DFT results

1. Sc2PdS (Cmcm, #63): r2SCAN absorption of a small sphere in water (400 to 700 nm) 20 μm²/μm³, absorption of a small sphere in water (700 to 1350 nm) 9.2 μm²/μm³
2. Y2Rh3Ir2B4 (Fmmm, #69): r2SCAN absorption of a small sphere in water (400 to 700 nm) 17 μm²/μm³, absorption of a small sphere in water (700 to 1350 nm) 4.6 μm²/μm³
3. La3Sb2Se (Immm, #71): r²SCAN+rVV10 absorption of a small sphere in water (400 to 700 nm) 11 μm²/μm³, absorption of a small sphere in water (700 to 1350 nm) 8.3 μm²/μm³
4. Sc3Ru4Ga (P4/mmm): r2SCAN absorption of a small sphere in water (400 to 700 nm) 15 μm²/μm³, absorption of a small sphere in water (700 to 1350 nm) 8.2 μm²/μm³
5. TiCu5Sn2 (P4/mmm, #123): r2SCAN absorption of a small sphere in water (400 to 700 nm) 13 μm²/μm³, absorption of a small sphere in water (700 to 1350 nm) 4.5 μm²/μm³
6. Ni2Ga2Si (P-3m1, #164): r2SCAN absorption of a small sphere in water (400 to 700 nm) 14 μm²/μm³, absorption of a small sphere in water (700 to 1350 nm) 6.8 μm²/μm³
7. L21 ErAu2In: r2SCAN absorption of a small sphere in water (400 to 700 nm) 29 μm²/μm³, absorption of a small sphere in water (700 to 1350 nm) 2.8 μm²/μm³
8. Hf4NbRu5 (P4/mmm): r2SCAN absorption of a small sphere in water (400 to 700 nm) 9.7 μm²/μm³, absorption of a small sphere in water (700 to 1350 nm) 4.9 μm²/μm³